rhombohedral InGa<sub>2</sub>BAs<sub>4</sub> (R3m, #160) was studied in DFT-PBEsol, where its elastic-constant Debye temperature T<sub>D</sub> equals 319.6 K. Within HISS, trigonal MoZnInF<sub>6</sub> (P312, #149) is found to have a directional harmonic mean hole mass ⟨1/m<sub>h</sub>*⟩⁻¹ of 2.375 m_e and a maximum site-projected spin moment of 2.033 Bohr magnetons. tetragonal SrAg<sub>2</sub>S<sub>2</sub> (I4/mmm, #139) was studied in MS1, where its average volume per atom equals 21 Å3/atom. Within PET-MAD-S 1.6 (machine-learned potential), orthorhombic WVSiN (Pmm2, #25) is found to have an average volume per atom of 12 Å3/atom. Within r2SCAN0, Li2NaAsBr6 (R-3, #148) is found to have a calculated electronic band gap of 4.8 eV. monoclinic SrGeSb<sub>2</sub>O<sub>8</sub> (C2/m, #12) was studied in DFT-PBEsol (remark: doubtful), where its directional harmonic mean hole mass ⟨1/m<sub>h</sub>*⟩⁻¹ equals 2.331 m_e. Within MN12-SX, BaFe2C2 (I4/mmm) (+3% biaxial strain in the (001) plane) is found to have a calculated electronic band gap of 0.0 eV. Within DD-PBE0, trigonal HfTiSn<sub>2</sub>C<sub>4</sub> (P3m1, #156) is found to have a calculated electronic band gap of 1.6 eV. Within DFT-PBEsol, monoclinic MgLa<sub>2</sub>GeO<sub>6</sub> (C2/m, #12) is found to have a G<sub>Hill</sub> of 75.05 GPa, an E<sub>Hill</sub> of 194.8 GPa, a ν (Hill average) of 0.298, a longitudinal sound velocity v<sub>l</sub> (polycrystalline) of 6.225 km/s and a v<sub>t</sub> (polycrystal) of 3.342 km/s. Within DFT-PBEsol, Ag2Al2Se3Te (C2) is found to have an E<sub>form</sub> of -0.5 eV atom⁻¹. pyrophyllite dehydroxylate (Al<sub>2</sub>Si<sub>4</sub>O<sub>11</sub>) was studied in G0W0+BSE, where its binding energy of the lowest zero-momentum exciton equals 1.336 eV, its optical gap (lowest bright exciton) equals 6.102 eV and its n at 589 nm including e–h interaction equals 1.550. Ca2OBrI (C2/m, #12) was studied in DFT-r2SCAN (remark: without LO-TO splitting), where its highest Γ-point phonon frequency equals 513 cm^-1. Within BEEF-vdW, trigonal ScAgS<sub>2</sub> (P-3m1, #164) is found to have an average volume per atom of 20 Å3/atom. Within PET-OMat-S (machine-learned potential), tetragonal TiAuIn<sub>2</sub> (P4/mmm, #123) (-3.6% [001] uniaxial strain) is found to have an average volume per atom of 20 Å3/atom. rhombohedral CdZn<sub>4</sub>S<sub>2</sub>Te<sub>3</sub> (R3m, #160) (ε<sub>biax</sub> = +0.8% in the (10-10) plane) was studied in MACE-MPA-0+D3(BJ) (machine-learned potential), where its energy relative to the unstrained structure equals 0.842 meV per atom and its average in-plane stress (tensile positive) equals 0.646 GPa. trigonal Ta<sub>3</sub>NbHf<sub>2</sub>C<sub>6</sub> (P3m1, #156) was studied in DFT-PBEsol, where its bulk elastic modulus equals 308 GPa. Al3PO7 (R3m) was studied in DFT-r2SCAN, where its lattice constant a equals 7.700 Å, its cell length c equals 6.509 Å, its density equals 3.337 g/cm³ and its avg. NN distance r<sub>NN</sub> equals 1.674 Å. orthorhombic Y<sub>4</sub>As<sub>3</sub>S (Cmmm, #65) was studied in DFT-HSE06, where its calculated electronic band gap equals 0.0 eV. rhombohedral HgZn<sub>2</sub>S<sub>3</sub> (R3m, #160) was studied in PET-OMat-S+D3(BJ) (machine-learned potential) (remark: without LO-TO splitting), where its highest Γ-point phonon frequency equals 338 cm^-1. orthorhombic Nb<sub>2</sub>PdSi<sub>2</sub> (Immm, #71) (+1.5% uniaxial deformation along [100], cell otherwise fixed) was studied in DFT-HSE06, where its lowest optical phonon frequency at Γ (imaginary shown as negative) equals 105.5 cm^-1. L12 AgCu<sub>3</sub> (Pm-3m, #221) was studied in optB88-vdW, where its lowest optical phonon frequency at Γ (imaginary shown as negative) equals 118.0 cm^-1. hexagonal MoIr (P-6m2, #187) was studied in DFT-PBEsol, where its D(E) averaged from about 0.2 eV below to about 0.2 eV above E<sub>F</sub> equals 0.757 states/eV per atom, its Fermi velocity averaged over the Fermi surface equals 5.918 10⁵ m/s, its direction-averaged ω<sub>p</sub> equals 7.420 eV, its intraband plasma frequency ω<sub>p</sub> (E ∥ ab) equals 7.537 eV, its intraband plasma energy for polarisation parallel to the c axis equals 7.179 eV and its (ρλ)_avg over directions equals 5.850 10⁻¹⁶ Ω m². Within DD-PBE0, monoclinic CdZn<sub>2</sub>SeTe<sub>2</sub> (P2, #3) (+1.2% [010] uniaxial strain) is found to have a calculated E<sub>g</sub> (direct) of 0.903 eV. Within DFT-r2SCAN, monoclinic KAsF<sub>4</sub> (C2, #5) (ε<sub>biax</sub> = +0.75% in the (001) plane) (remark: doubtful: two programs disagree under PBEsol) is found to have a lattice constant a of 7.893 Å and a shortest bond length from As to its first coordination sphere of 1.762 Å. tetragonal Cs<sub>2</sub>SrCaI<sub>2</sub>Br<sub>4</sub> (I4/mmm, #139) was studied in TASK, where its electron effective mass m* equals 0.77 m_e. orthorhombic As<sub>2</sub>S<sub>5</sub> (Fdd2, #43) was studied in PET-MAD-S 1.6 (machine-learned potential) (remark: without LO-TO splitting), where its highest Γ-point phonon frequency equals 487 cm^-1. Within DFT (LDA), tetragonal TiZrSn<sub>2</sub>Bi<sub>2</sub> (P4mm, #99) is found to have a calculated electronic band gap of 0.0 eV. rhombohedral Sn<sub>3</sub>Si<sub>5</sub> (R3m, #160) was studied in DFT-r2SCAN, where its lattice constant a equals 4.152 Å, its cell length c equals 40.79 Å, its density equals 4.061 g/cm³ and its avg. NN distance r<sub>NN</sub> equals 2.503 Å. Within DFT-PBEsol, trigonal Ga<sub>6</sub>PAs<sub>4</sub>Sb (P3m1, #156) is found to have an E<sub>form</sub> of -0.3 eV atom⁻¹. trigonal MgZn<sub>5</sub>S<sub>3</sub>Se<sub>3</sub> (P3m1, #156) was studied in DFT-r2SCAN, where its average volume per atom equals 22 Å3/atom. Within rVV10, trigonal NbWSSe<sub>3</sub> (P3m1, #156) (at a pressure of 2 GPa) is found to have an average volume per atom of 21 Å3/atom. orthorhombic Ba<sub>2</sub>PdO<sub>4</sub> (Cmmm, #65) was studied in DFT-r2SCAN, where its average volume per atom equals 19 Å3/atom.